Computed values

Sn2CGe (P-4m2), Al substituting for Sn, 1 in 16
functional: DFT (PBEsol)
density of states within about 0.4 eV of the Fermi energy: 0.242 states/eV per atom

CoRuV2Ge2 (Pmn21)
functional: PW91
density of states within about 0.4 eV of the Fermi energy: 1.007 states/eV per atom

TaNb<sub>2</sub>VC<sub>3</sub> (R3m, no. 160), neutral Nb vacancy (3-fold site), 28 atoms per supercell
functional: r2SCAN meta-GGA
density of states within about 0.4 eV of the Fermi energy: 0.440 states/eV per atom

Ge (I41/amd), neutral F interstitial, under +1% of biaxial strain in the (001) plane, 32-atom cell
functional: DFT (PBE)
remark: doubtful
density of states within about 0.4 eV of the Fermi energy: 0.113 states/eV per atom

Ga<sub>3</sub>Te<sub>4</sub> (Fd-3m, no. 227)
functional: DFT (PBE)
density of states within about 0.4 eV of the Fermi energy: 0.325 states/eV per atom
G<sub>H</sub>: 11.45 GPa
E<sub>Hill</sub>: 31.56 GPa
elastic stiffness coefficient c<sub>11</sub>: 48.89 GPa
elastic stiffness coefficient c<sub>12</sub>: 40.27 GPa
elastic stiffness coefficient c<sub>44</sub>: 21.49 GPa

Cs3Y3N2 (P-62m)
functional: DFT (PBE)
density of states within about 0.4 eV of the Fermi energy: 0.965 states/eV per atom

Zr<sub>2</sub>CN (P4/mmm, no. 123), Hf incorporated on the Zr sublattice (next to 2 C and 4 N), site fraction 1/16
functional: DFT (PBE)
density of states within about 0.4 eV of the Fermi energy: 0.234 states/eV per atom

Hf<sub>3</sub>NbO<sub>8</sub> (Pmm2, no. 25), neutral O vacancy (site 4 of 6), 24 atoms per supercell
functional: DFT (PBE)
remark: doubtful
density of states within about 0.4 eV of the Fermi energy: 0.216 states/eV per atom